Computed values

transition-state theory on r2SCAN+rVV10 predicts that one CO2 molecule in phosphosilicate glass with one P to eight Si (modelled as Si32P4O74) (at one cell's bottleneck, in a ring of 12 Si and 12 O atoms, centred 2.03 Å from the nearest atom of the undisturbed glass, closest contact C to O 2.42 Å) (remark: not checked against measurements; the glass is a bond-switching model; uncertain by an order of magnitude or more; a real film may be far more permeable) has a log10 of the permeability in mol/(m s Pa) (that cell's, dilute gas, 200 °C) of -21.7, a log10 of the permeability in mol/(m s Pa) (that cell's, dilute gas, 400 °C) of -19.9 and a log10 of the permeability in mol/(m s Pa) (that cell's, dilute gas, 900 °C) of -17.9.
transition-state theory on rev-vdW-DF2 on r2SCAN+rVV10 geometries predicts that one Ar atom in Al2SiO5 (amorphous) (remark: not checked against measurements; a learned potential made the glass; uncertain by an order of magnitude or more; a real film may be far more permeable) has a log10 of the permeability in mol/(m s Pa) (dilute gas, 25 °C, median over 5 cells) of -67.3, a log10 of the permeability in mol/(m s Pa) (dilute gas, 200 °C, median over 5 cells) of -47.8, a log10 of the permeability in mol/(m s Pa) (dilute gas, 400 °C, median over 5 cells) of -37.9 and a log10 of the permeability in mol/(m s Pa) (dilute gas, 900 °C, median over 5 cells) of -27.8.
transition-state theory on PBE0-D3(BJ) on r2SCAN+rVV10 geometries gives one Xe atom in amorphous sp² network of BN (remark: not checked against measurements; the glass is a bond-switching model; uncertain by an order of magnitude or more; a real film may be far more permeable) a log10 of the permeability in mol/(m s Pa) (dilute gas, 25 °C, median over 5 cells) of -86.9, a log10 of the permeability in mol/(m s Pa) (dilute gas, 200 °C, median over 5 cells) of -60.1 and a log10 of the permeability in mol/(m s Pa) (dilute gas, 400 °C, median over 5 cells) of -46.5.
transition-state theory on r2SCAN+rVV10 predicts that one HCl molecule in SiO2 (amorphous) (single-cell bottleneck in a ring containing 9 silicon and 9 oxygen atoms, center-to-nearest-atom distance 2.05 Å in the pristine glass, closest approach 1.70 Å between H and O) (remark: not checked against measurements; a learned potential made the glass; uncertain by an order of magnitude or more; a real film may be far more permeable) has a log10 of the permeability in mol/(m s Pa) (that cell's, dilute gas, 200 °C) of -29.4, a log10 of the permeability in mol/(m s Pa) (that cell's, dilute gas, 400 °C) of -25.3 and a log10 of the permeability in mol/(m s Pa) (that cell's, dilute gas, 900 °C) of -20.9.
transition-state theory on r2SCAN+rVV10 gives one He atom in Al3O3N (amorphous) (passing through one cell's bottleneck, a ring of 4 Al, 1 N and 3 O, centre 1.7 Å from the closest atom of the undisturbed matrix, closest approach of He to Al 1.87 Å) (remark: not checked against measurements; a learned potential made the glass; uncertain by an order of magnitude or more; a real film may be far more permeable) a log10 of the permeability in mol/(m s Pa) (that cell's, dilute gas, 25 °C) of -46.3, a log10 of the permeability in mol/(m s Pa) (that cell's, dilute gas, 200 °C) of -34.2 and a log10 of the permeability in mol/(m s Pa) (that cell's, dilute gas, 400 °C) of -28.1.
transition-state theory on PBE0-D3(BJ) on r2SCAN+rVV10 geometries gives one N2 molecule in non-crystalline SiOCN with 11 atom % H (represented by Si40O40N18C10H14) (remark: not checked against measurements; the glass is a bond-switching model; for the intact gas, which may also react with the glass; uncertain by an order of magnitude or more; a real film may be far more permeable) a log10 of the permeability in mol/(m s Pa) (dilute gas, 25 °C, median over 5 cells) of -30.0, a log10 of the permeability in mol/(m s Pa) (dilute gas, 200 °C, median over 5 cells) of -24.4 and a log10 of the permeability in mol/(m s Pa) (dilute gas, 400 °C, median over 5 cells) of -21.5.
transition-state theory on r2SCAN+rVV10 predicts that one Ne atom in Nb2O5 (amorphous) (single-cell bottleneck in a ring containing 7 niobium and 7 oxygen atoms, center-to-nearest-atom distance 1.17 Å in the pristine glass, closest approach 2.35 Å between Ne and O) (remark: not checked against measurements; a learned potential made the glass; bonds of the glass change; the top is approximate, as no saddle converged; uncertain by an order of magnitude or more; a real film may be far more permeable) has a log10 of the permeability in mol/(m s Pa) (that cell's, dilute gas, 25 °C) of -27.6, a log10 of the permeability in mol/(m s Pa) (that cell's, dilute gas, 200 °C) of -22.4 and a log10 of the permeability in mol/(m s Pa) (that cell's, dilute gas, 400 °C) of -19.8.
transition-state theory on rev-vdW-DF2 on r2SCAN+rVV10 geometries predicts that one CO2 molecule in Si28B6P4O75 model of BPSG with three B and two P for every 14 Si (remark: not checked against measurements; the glass is a bond-switching model; uncertain by an order of magnitude or more; a real film may be far more permeable) has a log10 of the permeability in mol/(m s Pa) (dilute gas, 200 °C, median over 5 cells) of -27.3, a log10 of the permeability in mol/(m s Pa) (dilute gas, 400 °C, median over 5 cells) of -23.8 and a log10 of the permeability in mol/(m s Pa) (dilute gas, 900 °C, median over 5 cells) of -20.2.
transition-state theory on r2SCAN+rVV10 gives one Ne atom in FSG (SiOF) with 7 at.% F (modeled as Si36F8O68) (single-cell bottleneck in a ring containing 8 silicon and 8 oxygen atoms, center-to-nearest-atom distance 2.38 Å in the pristine glass, closest approach 2.58 Å between Ne and O) (remark: not checked against measurements; the glass is a bond-switching model; uncertain by an order of magnitude or more; a real film may be far more permeable) a log10 of the permeability in mol/(m s Pa) (that cell's, dilute gas, 25 °C) of -14.5, a log10 of the permeability in mol/(m s Pa) (that cell's, dilute gas, 200 °C) of -14.1, a log10 of the permeability in mol/(m s Pa) (that cell's, dilute gas, 400 °C) of -13.9 and a log10 of the permeability in mol/(m s Pa) (that cell's, dilute gas, 900 °C) of -13.6.
transition-state theory on r2SCAN+rVV10 gives one NO molecule in hydrogenated amorphous carbon (a-C:H) with 36% H (modelled as C96H54) (at one cell's bottleneck, in a ring of 26 C atoms, centred 1.38 Å from the nearest atom of the undisturbed glass, closest contact N to H 1.56 Å) (remark: not checked against measurements; the glass is a bond-switching model; the search can miss sites where the gas takes an electron or reacts; the barrier is only a lower bound for its path; uncertain by an order of magnitude or more; a real film may be far more permeable) a log10 of the permeability in mol/(m s Pa) (that cell's, dilute gas, 200 °C) of -32.4 and a log10 of the permeability in mol/(m s Pa) (that cell's, dilute gas, 400 °C) of -27.5.
transition-state theory on r2SCAN on r2SCAN+rVV10 geometries predicts that one He atom in amorphous silicon oxycarbide with 9% C and no H (modelled as Si42C10O64) (remark: not checked against measurements; the glass is a bond-switching model; uncertain by an order of magnitude or more; a real film may be far more permeable; in some cells the top is approximate, as no saddle converged) has a log10 of the permeability in mol/(m s Pa) (dilute gas, 25 °C, median over 5 cells) of -15.9, a log10 of the permeability in mol/(m s Pa) (dilute gas, 200 °C, median over 5 cells) of -14.8, a log10 of the permeability in mol/(m s Pa) (dilute gas, 400 °C, median over 5 cells) of -14.2 and a log10 of the permeability in mol/(m s Pa) (dilute gas, 900 °C, median over 5 cells) of -13.6.
transition-state theory on PBE0-D3(BJ) on r2SCAN+rVV10 geometries predicts that one HF molecule in Si30C10O55H30 model of organosilicate glass (SiCOH) with a methyl-to-silicon ratio of 1:3 (remark: not checked against measurements; the glass is a bond-switching model; may hold only below about 10^3 Pa; uncertain by an order of magnitude or more; a real film may be far more permeable; in some cells a lower path may be missing, or the gas only turns or shifts at the saddle) has a log10 of the permeability in mol/(m s Pa) (dilute gas, 25 °C, median over 5 cells) of -12.4.
transition-state theory on r2SCAN+rVV10 predicts that one He atom in non-crystalline SiBCN with 8 atom % H (represented by Si28B24N54C8H10) (at one supercell's bottleneck, ringed by 4 Si, 3 B and 7 N atoms and centred 2.01 Å from the nearest atom of the empty host, with a closest He–N contact of 2.16 Å) (remark: not checked against measurements; the glass is a bond-switching model; uncertain by an order of magnitude or more; a real film may be far more permeable) has a log10 of the permeability in mol/(m s Pa) (that cell's, dilute gas, 25 °C) of -28.8, a log10 of the permeability in mol/(m s Pa) (that cell's, dilute gas, 200 °C) of -23.1 and a log10 of the permeability in mol/(m s Pa) (that cell's, dilute gas, 400 °C) of -20.2.
transition-state theory on r2SCAN on r2SCAN+rVV10 geometries predicts that one Cl2 molecule in organosilicate glass (SiCOH) with CH2 as a quarter of its bridges (modelled as Si32C16O48H32) (remark: not checked against measurements; the glass is a bond-switching model; may hold only below about 10^4 Pa; for the intact gas, which may also react with the glass; may be too low, as a cell with no path isn't counted; uncertain by an order of magnitude or more; a real film may be far more permeable; in some cells one of the path's saddles is unconfirmed, so the barrier may be too low) has a log10 of the permeability in mol/(m s Pa) (dilute gas, 25 °C, median over 2 cells) of -63.7.
transition-state theory on r2SCAN+rVV10 predicts that one H2 molecule in BSG oxide with a 4:15 B-to-Si atomic ratio (simulation cell Si30B8O72) (at one supercell's bottleneck, ringed by 7 Si, 3 B and 10 O atoms and centred 2.49 Å from the nearest atom of the empty host, with a closest H–O contact of 2.40 Å) (remark: not checked against measurements; the glass is a bond-switching model; one of the path's saddles is unconfirmed, so the barrier may be too low; uncertain by an order of magnitude or more; a real film may be far more permeable) has a log10 of the permeability in mol/(m s Pa) (that cell's, dilute gas, 25 °C) of -14.9, a log10 of the permeability in mol/(m s Pa) (that cell's, dilute gas, 200 °C) of -13.9, a log10 of the permeability in mol/(m s Pa) (that cell's, dilute gas, 400 °C) of -13.4 and a log10 of the permeability in mol/(m s Pa) (that cell's, dilute gas, 900 °C) of -12.7.
transition-state theory on r2SCAN+rVV10 predicts that one He atom in HfO2 (amorphous) (single-cell bottleneck in a ring containing 4 hafnium and 4 oxygen atoms, center-to-nearest-atom distance 1.89 Å in the pristine glass, closest approach 2.09 Å between He and O) (remark: not checked against measurements; a learned potential made the glass; the top is approximate, as no saddle converged; uncertain by an order of magnitude or more; a real film may be far more permeable) has a log10 of the permeability in mol/(m s Pa) (that cell's, dilute gas, 25 °C) of -39.1, a log10 of the permeability in mol/(m s Pa) (that cell's, dilute gas, 200 °C) of -29.7 and a log10 of the permeability in mol/(m s Pa) (that cell's, dilute gas, 400 °C) of -24.9.
transition-state theory on r2SCAN+rVV10 predicts that one CH4 molecule in OSG network (SiCOH) of composition Si22C22O33H66 with as many CH3 groups as silicon atoms (single-cell bottleneck, center-to-nearest-atom distance 2.01 Å in the pristine glass, closest gas–glass approach 2.11 Å between H and H) (remark: not checked against measurements; the glass is a bond-switching model; what the saddle joins is unconfirmed; a lower path may be missing; the top is approximate, as no saddle converged; uncertain by an order of magnitude or more; a real film may be far more permeable) has a log10 of the permeability in mol/(m s Pa) (that cell's, dilute gas, 25 °C) of -16.3, a log10 of the permeability in mol/(m s Pa) (that cell's, dilute gas, 200 °C) of -15.4 and a log10 of the permeability in mol/(m s Pa) (that cell's, dilute gas, 400 °C) of -14.9.
transition-state theory on r2SCAN+rVV10 predicts that one He atom in ZrSiO4 (amorphous) (at one supercell's bottleneck, ringed by 3 Zr, 4 Si and 7 O atoms and centred 1.59 Å from the nearest atom of the empty host, with a closest He–O contact of 2.08 Å) (remark: this method missed its lab check on average over such films; a learned potential made the glass; uncertain by an order of magnitude or more; a real film may be far more permeable) has a log10 of the permeability in mol/(m s Pa) (that cell's, dilute gas, 25 °C) of -29.2, a log10 of the permeability in mol/(m s Pa) (that cell's, dilute gas, 200 °C) of -23.3, a log10 of the permeability in mol/(m s Pa) (that cell's, dilute gas, 400 °C) of -20.3 and a log10 of the permeability in mol/(m s Pa) (that cell's, dilute gas, 900 °C) of -17.3.
transition-state theory on r2SCAN on r2SCAN+rVV10 geometries predicts that one NO molecule in hydrogenated amorphous silicon, with 10% H (modelled as H12Si108) (remark: not checked against measurements; a learned potential made the glass; the search can miss sites where the gas takes an electron or reacts; for the intact gas, which may also react with the glass; may be too low, as a cell with no path isn't counted; uncertain by an order of magnitude or more; a real film may be far more permeable; in some cells the gas reacts beyond the saddle) has a log10 of the permeability in mol/(m s Pa) (dilute gas, 25 °C, median from one cell) of -40.7, a log10 of the permeability in mol/(m s Pa) (dilute gas, 200 °C, median from one cell) of -31.4 and a log10 of the permeability in mol/(m s Pa) (dilute gas, 400 °C, median from one cell) of -26.6.
transition-state theory on r2SCAN+rVV10 predicts that one Ne atom in Al2O3 (amorphous) (remark: not checked against measurements; a learned potential made the glass; uncertain by an order of magnitude or more; a real film may be far more permeable) has a log10 of the permeability in mol/(m s Pa) (dilute gas, 25 °C, median over 5 cells) of -62.2, a log10 of the permeability in mol/(m s Pa) (dilute gas, 200 °C, median over 5 cells) of -44.4 and a log10 of the permeability in mol/(m s Pa) (dilute gas, 400 °C, median over 5 cells) of -35.3.
transition-state theory on r2SCAN+rVV10 gives one H2 molecule in Ga2O3 (amorphous) (single-cell bottleneck in a ring containing 5 gallium and 5 oxygen atoms, center-to-nearest-atom distance 1.58 Å in the pristine glass, closest approach 1.95 Å between H and O) (remark: not checked against measurements; a learned potential made the glass; bonds of the glass change; for the intact gas, which may also react with the glass; uncertain by an order of magnitude or more; a real film may be far more permeable) a log10 of the permeability in mol/(m s Pa) (that cell's, dilute gas, 25 °C) of -46.1, a log10 of the permeability in mol/(m s Pa) (that cell's, dilute gas, 200 °C) of -34.1 and a log10 of the permeability in mol/(m s Pa) (that cell's, dilute gas, 400 °C) of -28.0.
transition-state theory on r2SCAN on r2SCAN+rVV10 geometries predicts that one Kr atom in hydrogenated amorphous silicon carbonitride (SiCN:H) with 39% H (modelled as Si36N22C28H54) (remark: not checked against measurements; the glass is a bond-switching model; uncertain by an order of magnitude or more; a real film may be far more permeable) has a log10 of the permeability in mol/(m s Pa) (dilute gas, 25 °C, median over 5 cells) of -34.8, a log10 of the permeability in mol/(m s Pa) (dilute gas, 200 °C, median over 5 cells) of -27.2 and a log10 of the permeability in mol/(m s Pa) (dilute gas, 400 °C, median over 5 cells) of -23.3.
transition-state theory on r2SCAN+rVV10 predicts that one CO2 molecule in Si4O5N2 (amorphous) (remark: not checked against measurements; a learned potential made the glass; for the intact gas, which may also react with the glass; uncertain by an order of magnitude or more; a real film may be far more permeable) has a log10 of the permeability in mol/(m s Pa) (dilute gas, 25 °C, median over 5 cells) of -40.2, a log10 of the permeability in mol/(m s Pa) (dilute gas, 200 °C, median over 5 cells) of -31.2, a log10 of the permeability in mol/(m s Pa) (dilute gas, 400 °C, median over 5 cells) of -26.5 and a log10 of the permeability in mol/(m s Pa) (dilute gas, 900 °C, median over 5 cells) of -21.7.
transition-state theory on rev-vdW-DF2 on r2SCAN+rVV10 geometries predicts that one He atom in a-SiO2 (1 OH per 6 Si, Si36O75H6 supercell) (remark: not checked against measurements; the glass is a bond-switching model; uncertain by an order of magnitude or more; a real film may be far more permeable) has a log10 of the permeability in mol/(m s Pa) (dilute gas, 25 °C, median over 5 cells) of -18.1, a log10 of the permeability in mol/(m s Pa) (dilute gas, 200 °C, median over 5 cells) of -16.3 and a log10 of the permeability in mol/(m s Pa) (dilute gas, 400 °C, median over 5 cells) of -15.3.
transition-state theory on rev-vdW-DF2 on r2SCAN+rVV10 geometries gives one Ne atom in porous organosilicate glass (SiCOH) with two methyl groups to three Si (modelled as Si27C18O45H54) (remark: not checked against measurements; the glass is a bond-switching model; may be far too high, as there is hardly a barrier; uncertain by an order of magnitude or more; a real film may be far more permeable; in some cells what the saddle joins is unconfirmed, or a lower path may be missing, or the top is approximate, as no saddle converged) a log10 of the permeability in mol/(m s Pa) (dilute gas, 25 °C, median over 5 cells) of -11.6, a log10 of the permeability in mol/(m s Pa) (dilute gas, 200 °C, median over 5 cells) of -11.8 and a log10 of the permeability in mol/(m s Pa) (dilute gas, 400 °C, median over 5 cells) of -11.8.
transition-state theory on r2SCAN+rVV10 predicts that one H2O molecule in amorphous TiO2 (at one cell's bottleneck, centred 1.59 Å from the nearest atom of the undisturbed glass, closest contact H to O 1.38 Å) (remark: not checked against measurements; a learned potential made the glass; bonds of the glass change; for the intact gas, which may also react with the glass; the gas reacts beyond the saddle; a lower path may be missing; uncertain by an order of magnitude or more; a real film may be far more permeable) has a log10 of the permeability in mol/(m s Pa) (that cell's, dilute gas, 200 °C) of -39.4 and a log10 of the permeability in mol/(m s Pa) (that cell's, dilute gas, 400 °C) of -32.6.
transition-state theory on r2SCAN+rVV10 predicts that one He atom in hydrogenated a-SiC containing 42 atom % H (Si40C44H60 supercell) (in a ring of 9 Si and 9 C atoms at the bottleneck of a single cell, with a closest contact of 1.94 Å (He–H), centered 1.66 Å from the nearest atom in the unperturbed amorphous structure) (remark: not checked against measurements; the glass is a bond-switching model; uncertain by an order of magnitude or more; a real film may be far more permeable) has a log10 of the permeability in mol/(m s Pa) (that cell's, dilute gas, 25 °C) of -23.6, a log10 of the permeability in mol/(m s Pa) (that cell's, dilute gas, 200 °C) of -19.8 and a log10 of the permeability in mol/(m s Pa) (that cell's, dilute gas, 400 °C) of -17.8.
transition-state theory on PBE0-D3(BJ) on r2SCAN+rVV10 geometries predicts that one Kr atom in Si3N4 (amorphous) (remark: not checked against measurements; a learned potential made the glass; uncertain by an order of magnitude or more; a real film may be far more permeable; in some cells a lower path may be missing) has a log10 of the permeability in mol/(m s Pa) (dilute gas, 25 °C, median over 5 cells) of -157.1, a log10 of the permeability in mol/(m s Pa) (dilute gas, 200 °C, median over 5 cells) of -104.5, a log10 of the permeability in mol/(m s Pa) (dilute gas, 400 °C, median over 5 cells) of -77.9 and a log10 of the permeability in mol/(m s Pa) (dilute gas, 900 °C, median over 5 cells) of -51.0.
transition-state theory on r2SCAN+rVV10 gives one HF molecule in amorphous SiCN:H with a hydrogen content of 21 at.% (simulation cell Si46N32C26H28) (single-cell bottleneck, center-to-nearest-atom distance 1.75 Å in the pristine glass, closest approach 1.82 Å between F and H) (remark: not checked against measurements; the glass is a bond-switching model; may hold only below about 10^-1 Pa; for the intact gas, which may also react with the glass; the gas reacts beyond the saddle; one of the path's saddles is unconfirmed, so the barrier may be too low; uncertain by an order of magnitude or more; a real film may be far more permeable) a log10 of the permeability in mol/(m s Pa) (that cell's, dilute gas, 25 °C) of -21.0.
transition-state theory on r2SCAN on r2SCAN+rVV10 geometries gives one He atom in AlN (amorphous) (remark: not checked against measurements; a learned potential made the glass; uncertain by an order of magnitude or more; a real film may be far more permeable; in some cells counted from a lower form of the glass) a log10 of the permeability in mol/(m s Pa) (dilute gas, 25 °C, median over 5 cells) of -56.5, a log10 of the permeability in mol/(m s Pa) (dilute gas, 200 °C, median over 5 cells) of -40.6 and a log10 of the permeability in mol/(m s Pa) (dilute gas, 400 °C, median over 5 cells) of -32.6.
transition-state theory on r2SCAN on r2SCAN+rVV10 geometries gives one Ar atom in a-SiN:H ([H] = 20 at.%, cell composition Si44N62H26) (remark: not checked against measurements; the glass is a bond-switching model; uncertain by an order of magnitude or more; a real film may be far more permeable) a log10 of the permeability in mol/(m s Pa) (dilute gas, 25 °C, median over 5 cells) of -73.6, a log10 of the permeability in mol/(m s Pa) (dilute gas, 200 °C, median over 5 cells) of -51.7 and a log10 of the permeability in mol/(m s Pa) (dilute gas, 400 °C, median over 5 cells) of -40.6.
transition-state theory on r2SCAN on r2SCAN+rVV10 geometries gives one H2 molecule in ZrO2 (amorphous) (remark: not checked against measurements; a learned potential made the glass; for the intact gas, which may also react with the glass; uncertain by an order of magnitude or more; a real film may be far more permeable; in some cells the gas reacts beyond the saddle, or a lower path may be missing) a log10 of the permeability in mol/(m s Pa) (dilute gas, 25 °C, median over 5 cells) of -52.2, a log10 of the permeability in mol/(m s Pa) (dilute gas, 200 °C, median over 5 cells) of -38.0 and a log10 of the permeability in mol/(m s Pa) (dilute gas, 400 °C, median over 5 cells) of -30.8.